Calculated properties

We ran r2SCAN meta-GGA on rhombohedral Y2Mn2Co15 (space group R-3m) and found that its E_form is -0.11 eV per atom.
We ran r2SCANh on tetragonal NbBe8Sn7As16 (space group I-4) and found that its E_form is -0.23 eV per atom.